Computed values

gas-phase dissociation TiCl2(OEt) → TiCl(OEt) + Cl
functional: PBE0-D3(BJ)//ωB97X-D3(BJ)
remark: not checked against measurements
bond dissociation energy (BDE) at 0 K: 4.71 eV

the gas-phase dissociation CBr2I2 → CBr2I + I
functional: ωB97M-V//ωB97X-D3(BJ)
remark: not checked against measurements
bond dissociation energy (BDE) at 0 K: 1.58 eV

gas-phase dissociation Hf(NEtMe)2 → Hf(NEtMe) + NEtMe
functional: r2SCAN-D4//ωB97X-D3(BJ)
remark: not checked against measurements
bond dissociation energy (BDE) at 0 K: 3.54 eV

Cl atom loss from gaseous GaCl(OH) to form Ga(OH)
functional: B2GP-PLYP-D3(BJ)//ωB97X-D3(BJ)
remark: not checked against measurements
bond dissociation energy (BDE) at 0 K: 2.12 eV